First-principles data

In the lab, Au (Fm-3m) shows a plasma energy of 8.89 eV (Drude fit to optical data). DFT (PBEsol) predicts that Au (Im-3m) has a N(E) within ~0.4 eV of EF of 0.279 states/eV per atom, a Drude ħω_p (rms average over x, y and z) of 9.205 eV and a (ρλ)_avg over directions of 8.193 10⁻¹⁶ Ω m².